Computed values

adsorbed Cl atom on the bare (0001) surface of ruthenium, 0.99/nm² coverage
functional: r2SCAN+rVV10
net Bader charge on the adsorbate: -0.48 e
work function change on adsorption: -0.07 eV
magnitude of the adsorbate's Hirshfeld spin moment: 0.00 μB

gaseous Ga(allyl)2, name: bis(allyl)gallium
functional: B2GP-PLYP-D3(BJ)//ωB97X-D3(BJ)
remark: not checked against measurements
vertical ionization energy: 6.63 eV
adiabatic ionization energy: 5.92 eV
vertical electron affinity: 1.14 eV
adiabatic electron affinity: 1.58 eV
anion vertical detachment energy: 1.84 eV

reaction of the OH⁻ anion with Si(OH)₂F–OSiH₃ (model compound for SiO₂) that cleaves the Si–O linkage in water, 1 further explicit water, etchant at 1 mol/L, associative path
functional: ωB97M-V/SMD//B3LYP-D4
remark: this method missed its lab check; with so few waters the separated reactants lie too high, so the etchant seems too reactive
Gibbs energy barrier at 25 °C (largest rise from the reactants or any minimum reached first): 48.2 kJ/mol
log10 of the Eyring rate per bond in s⁻¹ (25 °C, 1 mol/L of etchant): 4.3

first transition state in the aqueous oxidation of the Si-Ge bond of SiH(OH)2-GeH3 (a cluster model of SiGe) by HO2⁻, 3 further explicit waters, etchant at 1 mol/L, multistep oxidation; at this point: Si-O forms
functional: B3LYP-D4/C-PCM
Si-Ge distance (bond to the leaving group): 2.395 Å
magnitude of the imaginary frequency: 111 cm-1
Si-O distance (forming bond): 2.346 Å
angle between the forming bond and the bond to the leaving group: 79 degrees

metathesis reaction ZnCl₂ + SiH₂Cl₂ → ZnHCl + SiHCl₃ in the gas phase
functional: ωB97X-D3(BJ)
reaction entropy at 298 K and 1 bar: -2.4 J/(mol K)
zero-point contribution to the reaction enthalpy: -3.4 kJ/mol

InN (P6₃mc), IDB* inversion domain boundary on (101̄0), 2% biaxial tensile strain in the plane, periodic repeat of 30 Å
functional: TASK on r2SCAN geometries
remark: not checked against measurements; a shift away from the gap comes only from the repetition
calculated band gap narrowing: -0.019 eV
valence band edge relative to the perfect crystal's: 0.005 eV
conduction band edge relative to the perfect crystal's: 0.023 eV

RuAl (Pm3̄m), free-standing (110) slab, 1.05 nm thick,, 5 layers of atoms, upper face decorated with ordered fluorine adatoms at an areal density of 7.9 nm⁻²
functional: PBEsol on rescaled r2SCAN geometries
remark: not checked against measurements
adsorption energy per F atom (against ½ F2, negative if bound, without zero-point energy): -3.57 eV

the gas-phase protolysis SiF4 + N2H4 → SiF3NHNH2 + HF
functional: transition-state theory with Eckart tunneling on PW6B95-D3(BJ)//ωB97X-D3(BJ)
remark: the same calculation in ωB97M-V missed its lab check on rates
log10 of the rate constant in cm³ molecule⁻¹ s⁻¹ (100 °C, high-pressure limit): -28.3
log10 of the rate constant in cm³ molecule⁻¹ s⁻¹ (200 °C, high-pressure limit): -25.2
log10 of the rate constant in cm³ molecule⁻¹ s⁻¹ (300 °C, high-pressure limit): -23.1
log10 of the rate constant in cm³ molecule⁻¹ s⁻¹ (400 °C, high-pressure limit): -21.6

4H-SiC, complex of an O dopant on a C site and the Si vacancy (O_C–V_Si), at the h site of C and the k site of Si, spin moment 2 μB in charge state 0 and 1 μB in charge state -1
functional: HSE06 hybrid DFT
transition level above valence band (0/-1): 1.97 eV
transition level below conduction band (0/-1): 1.17 eV

gas-phase ion-pair dissociation e⁻ + CH₃CHF → CH₃CH⁺ (rearranged) + F⁻ + e⁻, parent molecule: 1-fluoroethyl radical
functional: PBE0-D3(BJ)//ωB97X-D3(BJ)
remark: not checked against measurements
thermochemical threshold energy at 0 K: 9.33 eV

RuCp2 adsorbed on amorphous SiO2 with 4.1 Si-CH3 per nm², associative (non-dissociative) adsorption at 0.69 nm⁻²
functional: r2SCAN+rVV10
remark: not checked against measurements; one small patch, and a learned potential made the glass
adsorption energy (negative if bound): -0.52 eV

the gas-phase reaction Zn(NiPr2)2 → Zn(NiPr2) + NiPr2
functional: a collision-limit estimate on ωB97M(2)//PBE0-D3(BJ)
remark: not checked against measurements
log10 of an upper bound on the high-pressure rate constant in s⁻¹ (200 °C): -14.2
log10 of an upper bound on the high-pressure rate constant in s⁻¹ (300 °C): -8.0
log10 of an upper bound on the high-pressure rate constant in s⁻¹ (400 °C): -3.6